Computed values

a search for hops corrected in HSE06 (with a learned potential, which alone relaxed some or all structures) predicts that schiavinatoite (NbBO4) (ion: H, by: interstitial, directions: 3) has an energy barrier for interstitial hydrogen migration in three dimensions with the HSE06 hybrid functional of 0.93 eV. r2SCAN+rVV10 gives CsKAu2 (Pmmn) a bulk modulus B0 of 19 GPa. r2SCAN predicts that SrMg2As2 (Pnma, no. 62) has a formation energy per atom of -1.06 eV per atom. HSE06 predicts that monazite-type LaAsO4 (P21/c) has a formation energy per atom of -2.49 eV per atom. Experiment gives LaAsO4 (P21/c) a formation enthalpy of -1556.9 kJ/mol, or -2.6894 eV/atom (298 K).